Calculated properties

We ran optB86b-vdW on Sn2Pt2S2SbSe5 (space group Cm) (close pair) (remark: doubtful: it includes the strain energy of another functional's geometry) and found that its E(pair) − E(isolated defects) is -0.054 eV.